First-principles data

Compound, Space group, System, Functional, Result, experiment
zinc-blende Si0.5Ge0.5, -, -, hybrid DFT (HSE06), calculated band gap 1.12 eV, "Si0.5Ge0.5 (alloy, amorphous): optical gap 1.43 eV (film, hydrogenated a-Si,Ge:H, about 50 at.% Ge, magnetron sputtered, Tauc plot)"
orthorhombic In3Ga2AlAs6, C222, -, DFT (r2SCAN), polycrystalline transverse sound velocity 2.632 km s⁻¹; Debye temperature (elastic) 296.0 K, -
monoclinic ZrTiSiGe, Pm, -, PET-MAD-S 1.6 (machine-learned potential), formation enthalpy -0.79 eV per atom, -
monoclinic InGaAlN3, Cm, "uniaxial [100] strain of +3%, laterally clamped", SevenNet-0 (machine-learned potential), strain energy Es 9.226 meV atom⁻¹; longitudinal stress in uniaxial tension (+) or compression (−) 7.599 GPa, -